Calculated properties

| formula | space group | case | method | theoretical bandgap [eV] |
|---|---|---|---|---|
| La2YIn3Te6 | C2/m | (010) surface, 13.3 Å film | hybrid DFT (HSE06) | 1.01 |